Simulation summary

Q: What does hybrid DFT (HSE06) give for FrYbTe2 (R-3m)?
A: The calculated smallest direct gap is 0.81 eV.

Task: estimate the hybrid DFT (HSE06) result for C₄H₁₂Cu₃N₂₀ (P-1).
Answer: calculated smallest direct gap 2.45 eV

Q: What does hybrid DFT (HSE06) give for C7H8N2O3S (P-1)?
A: The calculated smallest direct gap is 4.56 eV and the calculated energy gap including spin-orbit interaction is 4.52 eV.

Task: estimate the r2SCAN+U+rVV10 result for KGe₂VCl₈ (P-1).
Answer: calculated smallest direct gap 1.17 eV

Task: estimate the r2SCAN+rVV10 result for C₆H₆BrFeNO₃S₂ (P2₁/c).
Answer: calculated smallest direct gap 2.68 eV

Task: estimate the hybrid DFT (HSE06) result for PbCuMn₂Cl₈ (Cmmm).
Answer: calculated smallest direct gap 1.65 eV and calculated energy gap including spin-orbit interaction 1.61 eV

Q: What does hybrid DFT (HSE06) give for CoTiS2 (Pnma)?
A: The calculated smallest direct gap is 0.84 eV.

Task: estimate the hybrid DFT (HSE06) result for C14H10BrN3 (Cc).
Answer: calculated smallest direct gap 3.00 eV and calculated energy gap including spin-orbit interaction 2.80 eV

Task: estimate the hybrid DFT (HSE06) result for CsSrScBr₆ (P-31c).
Answer: calculated smallest direct gap 4.97 eV and calculated energy gap including spin-orbit interaction 4.87 eV

Task: estimate the hybrid DFT (HSE06) result for Ni₃CoF₈ (C222).
Answer: calculated smallest direct gap 5.01 eV

Task: estimate the hybrid DFT (HSE06) result for CuMnFeO₄ (P4₁22).
Answer: calculated smallest direct gap 0.74 eV

Q: What does hybrid DFT (HSE06) give for AcAlV2O8 (P-3m1)?
A: The calculated smallest direct gap is 4.86 eV, the calculated energy gap including spin-orbit interaction is 4.82 eV and the calculated min. direct gap (incl. SOC) is 4.86 eV.

Task: estimate the GW (G0W0@r2SCAN) result for Lu2WO6 (P2/c).
Answer: calculated smallest direct gap 5.18 eV, QP weight at the VBM 0.77, QP weight at the CBM 0.80, calculated energy gap including spin-orbit interaction 5.02 eV and calculated min. direct gap (incl. SOC) 5.02 eV

Q: What does hybrid DFT (HSE06) give for Ba₃Ru₂TaO₉ (P6₃/mmc)?
A: The calculated smallest direct gap is 1.24 eV.

Q: What does hybrid DFT (HSE06) give for Cs₂Ga₃(As₃O₁₀)(AsO₄)₂ (C2/c)?
A: The calculated smallest direct gap is 4.82 eV and the calculated energy gap including spin-orbit interaction is 4.76 eV.

Task: estimate the hybrid DFT (HSE06) result for BaGeS₂ (P2₁/c).
Answer: calculated smallest direct gap 2.61 eV and calculated energy gap including spin-orbit interaction 2.60 eV

Q: What does hybrid DFT (HSE06) give for NaAcOsO₆ (P312)?
A: The calculated smallest direct gap is 2.21 eV, the calculated energy gap including spin-orbit interaction is 2.09 eV and the calculated min. direct gap (incl. SOC) is 2.11 eV.

Q: What does hybrid DFT (HSE06) give for FrCeCuS₃ (Cmcm)?
A: The calculated smallest direct gap is 1.91 eV, the calculated energy gap including spin-orbit interaction is 1.67 eV and the calculated min. direct gap (incl. SOC) is 1.77 eV.

Q: What does hybrid DFT (HSE06) give for C₁₁H₉N₃O (P-1)?
A: The calculated smallest direct gap is 3.53 eV and the calculated energy gap including spin-orbit interaction is 3.49 eV.

Task: estimate the hybrid DFT (HSE06) result for C₁₂H₈CdI₂N₂ (C2/c).
Answer: calculated smallest direct gap 3.07 eV, calculated energy gap including spin-orbit interaction 2.85 eV and calculated min. direct gap (incl. SOC) 2.88 eV

Task: estimate the hybrid DFT (HSE06) result for BaAuAmSe₃ (Cmcm).
Answer: calculated smallest direct gap 0.91 eV

Task: estimate the hybrid DFT (HSE06) result for Ba6Bi3Sb (P21/c).
Answer: calculated smallest direct gap 1.04 eV, calculated energy gap including spin-orbit interaction 0.70 eV and calculated min. direct gap (incl. SOC) 0.70 eV

Q: What does hybrid DFT (HSE06) give for CsFe(SO₄)₂ (P-3m1)?
A: The calculated smallest direct gap is 3.32 eV.

Task: estimate the hybrid DFT (HSE06) result for Li₂FeI₄ (P-42m).
Answer: calculated smallest direct gap 3.43 eV and calculated energy gap including spin-orbit interaction 3.21 eV

Q: What does hybrid DFT (HSE06) give for KAc2NbO6 (C2/m)?
A: The calculated smallest direct gap is 5.18 eV, the calculated energy gap including spin-orbit interaction is 5.14 eV and the calculated min. direct gap (incl. SOC) is 5.14 eV.

Q: What does hybrid DFT (HSE06) give for N₂H₃I₃ (P2₁/m)?
A: The calculated smallest direct gap is 1.73 eV, the calculated energy gap including spin-orbit interaction is 1.45 eV and the calculated min. direct gap (incl. SOC) is 1.76 eV.

Task: estimate the hybrid DFT (HSE06) result for C₄H₈ClF₂NO₂ (P2₁/c).
Answer: calculated smallest direct gap 6.29 eV and calculated energy gap including spin-orbit interaction 6.20 eV

Task: estimate the hybrid DFT (HSE06) result for Cd₂OS (Cm).
Answer: calculated smallest direct gap 1.19 eV and calculated energy gap including spin-orbit interaction 1.19 eV

Q: What does r2SCAN+U+rVV10 give for K₂CuBr₂Cl₂ (Fmmm)?
A: The calculated smallest direct gap is 1.34 eV.

Q: What does r2SCAN+U give for Ac3AgCo2O9 (Cc)?
A: The calculated smallest direct gap is 0.66 eV and the calculated energy gap including spin-orbit interaction is 0.64 eV.

Q: What does hybrid DFT (HSE06) give for ReBr₂Cl₃ (P-1)?
A: The calculated smallest direct gap is 0.37 eV.

Q: What does hybrid DFT (HSE06) give for Zn₂CrTa₂O₈ (C2/c)?
A: The calculated smallest direct gap is 2.30 eV and the calculated energy gap including spin-orbit interaction is 2.28 eV.